Relaxed structures from a DFT study of the etch step (*N)2(*NH)Si(OH) + H2O(g) → (*N)(*NH)Si(OH)2 + *NH (H2O breaking the Si-N back bond (to *N), with a neighbouring group of the surface as the proton's relay) on β-Si3N4(0001) with 6.0 OH and 6.0 NH per nm²

They can include metastable forms, forms that only their symmetry keeps from distorting, and reference structures, such as a clean host or a free molecule. Many lattices were held, and may come from another functional. Learned potentials proposed many of the starting structures, and made any amorphous part.

A slab (38 H, 60 N, 10 O and 45 Si atoms), relaxed in r2SCAN+rVV10 with the first 60 atoms held:
153
Lattice="13.1581 0 0 -6.5791 11.3953 0 0 0 25" pbc="T T F"
H 10.907 0.976 6
H 6.859 1.361 6
H 1.971 1.461 6
H 4.328 4.775 6
H 0.28 5.159 6
H 8.55 5.26 6
H -2.251 8.573 6
H 6.859 8.958 6
H 1.971 9.058 6
H 4.546 1.866 6.36
H -0.657 2.727 6.36
H 9.269 3.005 6.359
H -2.033 5.664 6.36
H 5.922 6.525 6.36
H 2.689 6.803 6.359
H 4.546 9.463 6.36
H -0.657 10.323 6.36
H -3.89 10.602 6.359
N 8.772 0 7.197
Si 10.487 0.212 7.197
Si 7.731 1.379 7.197
Si 1.52 2.207 7.197
N -0.203 2.392 7.197
N 4.609 2.426 7.197
N 8.752 2.779 7.197
N 2.193 3.798 7.197
Si 3.908 4.011 7.197
Si 1.152 5.177 7.197
Si 8.099 6.006 7.197
N -1.97 6.225 7.197
N 6.376 6.191 7.197
N 2.173 6.577 7.197
N -4.386 7.597 7.197
Si -2.672 7.809 7.197
Si 7.731 8.975 7.197
Si 1.52 9.804 7.197
N -0.203 9.989 7.197
N 4.609 10.023 7.197
N -4.406 10.375 7.197
N 4.386 0 8.649
N 10.985 1.02 8.649
N 1.97 1.372 8.649
N 6.783 1.406 8.649
Si 5.059 1.591 8.649
Si -1.152 2.42 8.649
Si 9.251 3.586 8.649
N -2.193 3.799 8.649
N 4.406 4.818 8.649
N 0.203 5.205 8.649
N 8.549 5.171 8.649
Si -1.52 5.389 8.649
Si 5.427 6.218 8.649
Si 2.672 7.384 8.649
N 4.386 7.597 8.649
N -2.173 8.617 8.649
N 1.97 8.969 8.649
N 6.782 9.003 8.649
Si 5.059 9.188 8.649
Si -1.152 10.017 8.649
Si -3.908 11.183 8.649
Si 10.494 0.2 10.097
Si 7.741 1.384 10.097
Si 1.502 2.208 10.1
N -0.222 2.402 10.1
N 4.619 2.411 10.099
N 8.757 2.793 10.102
N 2.192 3.798 10.124
Si 3.913 3.996 10.095
Si 1.159 5.188 10.099
Si 8.089 6.009 10.1
N -1.968 6.204 10.1
N 6.361 6.199 10.097
N 2.186 6.587 10.097
N -4.384 7.599 10.116
Si -2.664 7.795 10.097
Si 7.742 8.99 10.095
Si 1.504 9.806 10.096
N -0.221 9.989 10.098
N 4.615 10.007 10.097
N -4.393 10.391 10.101
N 2.198 11.392 10.109
N 11.002 0.993 11.546
N 6.801 1.386 11.541
N 4.407 4.809 11.541
Si 5.408 6.215 11.547
N -2.16 8.587 11.549
N 1.937 8.967 11.544
N 6.799 9.025 11.546
N 1.941 1.377 11.552
Si 5.088 1.584 11.561
Si -1.167 2.407 11.566
Si 9.225 3.599 11.576
N 0.216 5.227 11.551
N 8.516 5.18 11.559
Si -1.509 5.378 11.563
Si 2.663 7.404 11.557
Si 5.079 9.193 11.561
Si -1.164 10.001 11.562
Si -3.911 11.207 11.565
N 10.953 3.795 11.667
N 4.384 7.605 11.657
N -2.192 11.392 11.657
N 4.576 2.464 12.929
Si 10.468 0.23 13.014
Si 7.723 1.34 13.016
Si 1.547 2.217 13.025
N -0.16 2.427 12.965
N 8.71 2.725 12.953
Si 3.891 4.012 12.996
Si 1.149 5.159 13.017
Si 8.101 6.013 13.025
N -2.025 6.234 12.971
N 6.387 6.232 12.982
N 2.181 6.53 12.963
Si -2.695 7.814 13.01
Si 7.735 8.963 13.008
Si 1.536 9.809 13.011
N -0.169 10.01 12.973
N 4.576 10.046 12.971
N -4.399 10.335 12.971
N 8.764 7.597 13.122
N 2.2 11.379 13.111
N 2.197 3.806 13.161
H -0.475 3.128 13.638
H -2.471 5.607 13.641
H 2.945 6.453 13.634
H 6.133 7.025 13.579
H 4.094 9.426 13.624
H -3.627 10.243 13.634
H -0.476 10.72 13.64
H 4.391 1.866 13.729
H 9.355 2.82 13.733
H 5.266 5.359 13.988
H -0.56 5.773 14.236
H 1.856 8.03 14.244
H -1.321 8.997 14.23
H 6.009 9.546 14.215
H 1.864 0.443 14.263
O 10.923 1.084 14.327
O 6.757 1.226 14.321
O 2.048 1.394 14.339
H 11.841 1.394 14.256
O 4.445 4.881 14.288
O 0.172 5.138 14.324
O -2.237 8.68 14.317
O 6.742 8.911 14.307
O 2.061 8.977 14.316
O 8.603 5.223 14.359
H 8 4.553 14.722
H 6.562 2.058 14.8
H 5.621 4.01 15.334
O 6.478 3.608 15.598
H 6.492 3.593 16.56

A slab (38 H, 60 N, 10 O and 45 Si atoms), relaxed in r2SCAN+rVV10 with the first 60 atoms held:
153
Lattice="13.1581 0 0 -6.5791 11.3953 0 0 0 25" pbc="T T F"
H 10.907 0.976 6
H 6.859 1.361 6
H 1.971 1.461 6
H 4.328 4.775 6
H 0.28 5.159 6
H 8.55 5.26 6
H -2.251 8.573 6
H 6.859 8.958 6
H 1.971 9.058 6
H 4.546 1.866 6.36
H -0.657 2.727 6.36
H 9.269 3.005 6.359
H -2.033 5.664 6.36
H 5.922 6.525 6.36
H 2.689 6.803 6.359
H 4.546 9.463 6.36
H -0.657 10.323 6.36
H -3.89 10.602 6.359
N 8.772 0 7.197
Si 10.487 0.212 7.197
Si 7.731 1.379 7.197
Si 1.52 2.207 7.197
N -0.203 2.392 7.197
N 4.609 2.426 7.197
N 8.752 2.779 7.197
N 2.193 3.798 7.197
Si 3.908 4.011 7.197
Si 1.152 5.177 7.197
Si 8.099 6.006 7.197
N -1.97 6.225 7.197
N 6.376 6.191 7.197
N 2.173 6.577 7.197
N -4.386 7.597 7.197
Si -2.672 7.809 7.197
Si 7.731 8.975 7.197
Si 1.52 9.804 7.197
N -0.203 9.989 7.197
N 4.609 10.023 7.197
N -4.406 10.375 7.197
N 4.386 0 8.649
N 10.985 1.02 8.649
N 1.97 1.372 8.649
N 6.783 1.406 8.649
Si 5.059 1.591 8.649
Si -1.152 2.42 8.649
Si 9.251 3.586 8.649
N -2.193 3.799 8.649
N 4.406 4.818 8.649
N 0.203 5.205 8.649
N 8.549 5.171 8.649
Si -1.52 5.389 8.649
Si 5.427 6.218 8.649
Si 2.672 7.384 8.649
N 4.386 7.597 8.649
N -2.173 8.617 8.649
N 1.97 8.969 8.649
N 6.782 9.003 8.649
Si 5.059 9.188 8.649
Si -1.152 10.017 8.649
Si -3.908 11.183 8.649
Si 10.494 0.195 10.095
Si 7.741 1.384 10.099
Si 1.503 2.205 10.1
N -0.221 2.397 10.098
N 4.62 2.416 10.101
N 8.765 2.787 10.098
N 2.189 3.796 10.12
Si 3.908 3.999 10.096
Si 1.159 5.188 10.095
Si 8.086 6.008 10.097
N -1.967 6.208 10.097
N 6.358 6.189 10.101
N 2.182 6.589 10.095
N -4.386 7.598 10.122
Si -2.665 7.798 10.099
Si 7.741 8.99 10.1
Si 1.503 9.807 10.095
N -0.221 9.995 10.099
N 4.617 10.003 10.101
N -4.391 10.389 10.101
N 2.197 11.392 10.11
N 10.999 0.992 11.543
N 4.376 4.819 11.548
N 0.212 5.227 11.542
N 8.539 5.176 11.542
N 1.938 8.972 11.545
N 1.939 1.372 11.551
N 6.808 1.413 11.553
Si 5.09 1.596 11.567
Si -1.163 2.402 11.56
Si 9.245 3.601 11.557
Si -1.509 5.384 11.558
Si 5.415 6.204 11.565
Si 2.663 7.406 11.553
N -2.159 8.593 11.551
N 6.802 9.021 11.552
Si 5.084 9.18 11.566
Si -1.165 10.009 11.564
Si -3.909 11.201 11.568
N 4.39 0.007 11.66
N 10.965 3.794 11.659
N 4.382 7.596 11.662
N 4.584 2.487 12.935
N 6.424 6.179 12.94
Si 10.474 0.216 13.006
Si 7.726 1.36 13.03
Si 1.537 2.206 13.021
N -0.169 2.415 12.966
N 8.766 2.738 12.98
Si 3.87 4.016 12.986
Si 1.137 5.16 13.005
Si 8.113 6.011 13.01
N -2.008 6.24 12.969
N 2.165 6.535 12.958
Si -2.686 7.818 13.017
Si 7.727 8.945 13.025
Si 1.538 9.822 13.008
N -0.166 10.027 12.971
N 4.575 10.039 12.97
N -4.398 10.321 12.966
N 8.781 0 13.112
N 2.173 3.799 13.145
N -4.382 7.588 13.152
H 9.568 2.591 13.599
H -0.475 3.129 13.63
H -2.486 5.62 13.626
H 2.942 6.472 13.614
H 4.113 9.418 13.637
H -3.634 10.241 13.639
H -0.477 10.731 13.642
H 4.477 1.906 13.76
H 6.001 6.614 13.754
H 8.534 4.179 14.064
H 11.842 1.402 14.235
H -0.564 5.765 14.242
H 1.845 8.041 14.232
H -1.305 9.002 14.235
H 1.861 0.441 14.275
O 10.921 1.095 14.31
O 6.763 1.297 14.33
O 2.035 1.394 14.342
O 4.321 4.885 14.338
O 0.172 5.133 14.323
O 8.635 5.133 14.295
O -2.22 8.681 14.321
O 6.762 8.929 14.338
O 2.059 8.986 14.312
H 6.035 9.568 14.259
H 6.629 2.14 14.836
H 5.829 4.163 15.114
H 3.705 4.73 15.066
O 6.455 3.619 15.625
H 7.24 4.176 15.706

A slab (38 H, 60 N, 10 O and 45 Si atoms), relaxed in r2SCAN+rVV10 with the first 60 atoms held:
153
Lattice="13.1581 0 0 -6.5791 11.3953 0 0 0 25" pbc="T T F"
H 10.907 0.976 6
H 6.859 1.361 6
H 1.971 1.461 6
H 4.328 4.775 6
H 0.28 5.159 6
H 8.55 5.26 6
H -2.251 8.573 6
H 6.859 8.958 6
H 1.971 9.058 6
H 4.546 1.866 6.36
H -0.657 2.727 6.36
H 9.269 3.005 6.359
H -2.033 5.664 6.36
H 5.922 6.525 6.36
H 2.689 6.803 6.359
H 4.546 9.463 6.36
H -0.657 10.323 6.36
H -3.89 10.602 6.359
N 8.772 0 7.197
Si 10.487 0.212 7.197
Si 7.731 1.379 7.197
Si 1.52 2.207 7.197
N -0.203 2.392 7.197
N 4.609 2.426 7.197
N 8.752 2.779 7.197
N 2.193 3.798 7.197
Si 3.908 4.011 7.197
Si 1.152 5.177 7.197
Si 8.099 6.006 7.197
N -1.97 6.225 7.197
N 6.376 6.191 7.197
N 2.173 6.577 7.197
N -4.386 7.597 7.197
Si -2.672 7.809 7.197
Si 7.731 8.975 7.197
Si 1.52 9.804 7.197
N -0.203 9.989 7.197
N 4.609 10.023 7.197
N -4.406 10.375 7.197
N 4.386 0 8.649
N 10.985 1.02 8.649
N 1.97 1.372 8.649
N 6.783 1.406 8.649
Si 5.059 1.591 8.649
Si -1.152 2.42 8.649
Si 9.251 3.586 8.649
N -2.193 3.799 8.649
N 4.406 4.818 8.649
N 0.203 5.205 8.649
N 8.549 5.171 8.649
Si -1.52 5.389 8.649
Si 5.427 6.218 8.649
Si 2.672 7.384 8.649
N 4.386 7.597 8.649
N -2.173 8.617 8.649
N 1.97 8.969 8.649
N 6.782 9.003 8.649
Si 5.059 9.188 8.649
Si -1.152 10.017 8.649
Si -3.908 11.183 8.649
Si 10.487 0.201 10.099
Si 7.743 1.394 10.096
Si 1.508 2.21 10.093
N -0.217 2.389 10.097
N 4.62 2.412 10.099
N 8.764 2.795 10.101
N 2.197 3.798 10.123
Si 3.917 3.998 10.098
Si 1.159 5.185 10.101
Si 8.084 6.005 10.102
N -1.962 6.21 10.102
N 6.358 6.198 10.099
N 2.186 6.585 10.098
N 8.768 7.596 10.123
Si -2.669 7.797 10.097
Si 7.738 8.988 10.099
Si 1.504 9.806 10.095
N -0.22 9.989 10.098
N 4.61 10.007 10.1
N -4.392 10.387 10.096
N 2.189 11.394 10.111
N 1.976 1.381 11.535
N 6.806 1.433 11.547
N -2.193 8.613 11.541
N 1.942 8.967 11.543
Si -3.893 11.203 11.545
N 10.979 0.995 11.551
Si 5.091 1.591 11.56
Si -1.165 2.397 11.56
Si 9.25 3.609 11.568
N -2.189 3.793 11.65
N 4.423 4.794 11.551
N 0.222 5.206 11.557
N 8.522 5.178 11.556
Si -1.502 5.384 11.569
Si 5.42 6.209 11.563
Si 2.662 7.397 11.561
N 6.798 9.046 11.554
Si 5.073 9.189 11.562
Si -1.164 9.997 11.558
N 4.4 0.004 11.655
N 4.383 7.599 11.664
N -0.139 2.392 12.921
N -1.996 6.276 12.93
Si 10.473 0.232 13.029
Si 7.741 1.356 13.011
Si 1.542 2.213 12.993
N 4.584 2.444 12.971
N 8.764 2.732 12.972
Si 3.907 4.019 13.016
Si 1.147 5.138 13.013
Si 8.132 6.025 13.028
N 6.42 6.236 12.964
N 2.179 6.515 12.966
Si -2.685 7.818 13.012
Si 7.736 8.979 13.018
Si 1.531 9.812 13.004
N -0.171 10.006 12.965
N 4.567 10.035 12.989
N -4.368 10.348 12.976
N 2.191 11.386 13.114
N 2.211 3.788 13.164
N -4.391 7.619 13.154
H 4.123 1.82 13.634
H 2.961 6.42 13.616
H 6.111 6.949 13.626
H 4.031 9.415 13.602
H -3.557 10.176 13.577
H -0.475 10.721 13.628
H 9.523 2.667 13.652
H -0.619 2.696 13.76
H -1.948 5.756 13.8
H 1.993 0.363 14.013
H 5.927 9.555 14.051
H 6.041 1.961 14.247
H 5.28 5.216 14.229
H 1.867 8.023 14.211
O 10.899 1.107 14.324
O 2.032 1.318 14.286
O 6.759 1.31 14.318
H 8.418 4.246 14.265
O 4.367 4.891 14.321
O 0.144 5.147 14.316
O 8.595 5.197 14.349
O -2.238 8.695 14.318
H -1.309 8.973 14.258
O 2.065 8.972 14.303
O 6.724 9.028 14.304
H 11.675 0.808 14.868
H 0.546 4.802 15.119
H 0.627 0.768 15.451
H 6.61 10.774 15.72
O -0.175 0.322 15.778
